Simulation summary

crystal & system & theory & remark & C_Q(¹⁷O) [MHz] & quadrupole asymmetry parameter η \\
\hline
amorphous InGaZnO4 quenched at 270 K/ps & O atom (of a hydroxyl; neighbours Ga at 1.89 Å (which has 4 O), Zn at 2.00 Å (4 O), In at 2.48 Å (6 O); H at 1.017 Å; 1.02 Å from the defect) at interstitial H (charge +1; as a hydroxyl; nearest metals Zn at 2.4 Å, In at 2.6 Å, Ga at 2.6 Å, In at 2.8 Å and In at 2.9 Å) & HSE06 on r2SCAN geometries & such values missed their lab check; a learned potential made the glass & -4.37 & 0.73 \\